DFT results

When LuOH [R-3m] is calculated with DFT (PBEsol), the calculated density is 9.212 g/cm³, the mean nearest-neighbour distance is 2.182 Å, the lattice constant a is 3.658 Å, the lattice constant c is 17.92 Å and the Lu-site bond length averaged over the 8 nearest neighbours is 2.247 Å.
When Nb3P4 [Immm] is calculated with r2SCAN meta-GGA, the calculated density is 6.163 g/cm³, the mean nearest-neighbour distance is 2.326 Å, the lattice constant a is 3.325 Å, the unit cell dimension b is 4.528 Å, the lattice constant c is 14.41 Å and the average distance from the P site to its first coordination shell is 2.337 Å.
We ran r2SCAN meta-GGA on Al₄NiCoPt₂ [P4mm] and found that its calculated density is 9.872 g/cm³, its mean nearest-neighbour distance is 2.542 Å, its lattice constant a is 2.845 Å, its lattice constant c is 12.80 Å and its Pt-site bond length averaged over the 14 nearest neighbours is 2.821 Å.
We ran r2SCAN+D3(BJ) on Ti₂HfTe₆ [P-31m] (P-31m order with 33% unlike pairs) and found that its calculated density is 6.836 g/cm³, its mean nearest-neighbour distance is 2.788 Å, its lattice constant a is 6.662 Å and its lattice constant c is 13.14 Å.
When WPt2SSe5 [P3m1] is calculated with r2SCAN+rVV10, the calculated density is 8.668 g/cm³, the mean nearest-neighbour distance is 2.500 Å, the lattice constant a is 3.584 Å, the lattice constant c is 17.24 Å and the W-site bond length averaged over the 6 nearest neighbours is 2.579 Å.
We ran r2SCAN meta-GGA on Ba₂SiO₂S₂ [P2₁/m] and found that its calculated density is 4.287 g/cm³, its mean nearest-neighbour distance is 2.099 Å, its lattice constant a is 6.562 Å, its unit cell dimension b is 6.145 Å, its lattice constant c is 8.068 Å and its β angle of the conventional unit cell is 108.2 degrees.
When Hf₂NbSe₂Te₄ [P3m1] is calculated with r2SCAN+rVV10, the calculated density is 7.243 g/cm³, the mean nearest-neighbour distance is 2.799 Å, the lattice constant a is 3.748 Å, the lattice constant c is 21.08 Å and the Hf-site bond length averaged over the 6 nearest neighbours is 2.863 Å.
When SnSe₂ [Pbcn] is calculated with r2SCAN meta-GGA, the calculated density is 5.140 g/cm³, the mean nearest-neighbour distance is 2.602 Å, the lattice constant a is 5.285 Å, the unit cell dimension b is 8.371 Å, the lattice constant c is 8.082 Å and the Sn-site bond length averaged over the 6 nearest neighbours is 3.034 Å. In the lab, SnSe2 (trigonal, P-3m1) shows a density of 6.01 g/cm³.
When HgPbS₂ [P3m1] is calculated with r2SCAN meta-GGA, the calculated density is 6.413 g/cm³, the mean nearest-neighbour distance is 2.636 Å, the lattice constant a is 4.213 Å, the lattice constant c is 7.950 Å and the Hg-site bond length averaged over the 4 nearest neighbours is 2.578 Å.
We ran r2SCAN meta-GGA on Hf4Zr4Mo3WIr4 [P-43m] (+3% biaxial strain in the (001) plane) and found that its calculated density is 13.08 g/cm³, its mean nearest-neighbour distance is 2.880 Å, its minimum first-shell coordination distance d_min of Mo is 2.879 Å, its distance from Mo to its farthest first-shell neighbor is 2.882 Å and its strain component in the direction normal to (001) is -1.948 %.
When Hg₂NCl [P6₃/mmc] is calculated with HSE06 hybrid DFT, the calculated density is 7.044 g/cm³, the mean nearest-neighbour distance is 2.372 Å, the lattice constant a is 6.607 Å, the lattice constant c is 11.24 Å and the average distance from the Cl site to its first coordination shell is 3.460 Å.
When Ni₂PdCo₃ [P2/m] is calculated with r2SCAN meta-GGA, the calculated density is 9.618 g/cm³, the mean nearest-neighbour distance is 2.442 Å, the lattice constant a is 4.459 Å, the unit cell dimension b is 2.514 Å, the lattice constant c is 6.174 Å and the β angle of the conventional unit cell is 92.15 degrees.
We ran r2SCAN+D3(BJ) on C₁₀Br₈ [P2₁/c] and found that its calculated density is 3.280 g/cm³, its mean nearest-neighbour distance is 1.611 Å, its lattice constant a is 10.03 Å, its unit cell dimension b is 9.642 Å, its lattice constant c is 8.284 Å and its β angle of the conventional unit cell is 106.3 degrees.
When Ni₃Pt₄W [I4/mmm] is calculated with r2SCAN meta-GGA, the calculated density is 17.44 g/cm³, the mean nearest-neighbour distance is 2.633 Å, the lattice constant a is 3.841 Å, the lattice constant c is 14.72 Å and the Ni-site bond length averaged over the 12 nearest neighbours is 2.677 Å.
When ZrNb6Au [Amm2] is calculated with r2SCAN meta-GGA, the calculated density is 9.547 g/cm³, the mean nearest-neighbour distance is 2.833 Å, the lattice constant a is 3.384 Å, the unit cell dimension b is 9.327 Å, the lattice constant c is 9.321 Å and the Zr-site bond length averaged over the 14 nearest neighbours is 3.098 Å.
We ran r2SCAN+D3(BJ) on ordered GaTeCl₀.₅Br₀.₅ [P1] (P1 order) and found that its calculated density is 4.400 g/cm³, its mean nearest-neighbour distance is 2.369 Å, its lattice constant a is 9.673 Å, its unit cell dimension b is 9.718 Å and its lattice constant c is 10.29 Å.
When Ta₂HfN [Cmc2₁] is calculated with r2SCAN meta-GGA, the calculated density is 14.92 g/cm³, the mean nearest-neighbour distance is 2.178 Å, the lattice constant a is 3.017 Å, the unit cell dimension b is 16.43 Å, the lattice constant c is 4.978 Å and the average distance from the Ta site to its first coordination shell is 2.187 Å.
We ran r2SCAN meta-GGA on In₃Cu [Pm-3m] and found that its calculated density is 7.806 g/cm³, its mean nearest-neighbour distance is 3.131 Å, its lattice constant a is 4.428 Å and its min. NN distance for Cu is 3.131 Å.
We ran r2SCAN meta-GGA on NbAs₂ [Pa-3] and found that its calculated density is 6.280 g/cm³, its mean nearest-neighbour distance is 2.570 Å, its lattice constant a is 6.356 Å and its min. NN distance for Nb is 2.657 Å. When NbAs2 (monoclinic, C2/m) is measured, the density is 7.41 g/cm³.
We ran r2SCAN meta-GGA on Pt₄TaBa₂Si₃ [P-4m2] and found that its calculated density is 10.90 g/cm³, its mean nearest-neighbour distance is 2.712 Å, its lattice constant a is 4.438 Å, its lattice constant c is 10.21 Å and its Ba-site bond length averaged over the 16 nearest neighbours is 3.387 Å.
We ran r2SCAN+rVV10 on GeSc2Te4 [I-4m2] and found that its calculated density is 5.537 g/cm³, its mean nearest-neighbour distance is 2.904 Å, its lattice constant a is 5.886 Å, its lattice constant c is 11.65 Å and its min. NN distance for Sc is 2.878 Å.
We ran DFT (PBEsol) on Zn₂Pb₃S₂Te₃ [Imm2] and found that its calculated density is 6.037 g/cm³, its mean nearest-neighbour distance is 2.693 Å, its lattice constant a is 4.359 Å, its unit cell dimension b is 4.365 Å, its lattice constant c is 34.67 Å and its Pb-site bond length averaged over the 4 nearest neighbours is 2.998 Å.
When ZnInSnN3 [Cc] is calculated with HSE06 hybrid DFT, the calculated density is 6.664 g/cm³, the mean nearest-neighbour distance is 2.059 Å, the lattice constant a is 10.33 Å, the unit cell dimension b is 5.935 Å, the lattice constant c is 5.544 Å and the β angle of the conventional unit cell is 90.04 degrees.
When NpSbSe [P4/nmm] is calculated with DFT (PBEsol), the calculated density is 10.23 g/cm³, the mean nearest-neighbour distance is 2.881 Å, the lattice constant a is 4.105 Å, the lattice constant c is 8.439 Å and the Se-site bond length averaged over the 5 nearest neighbours is 2.934 Å.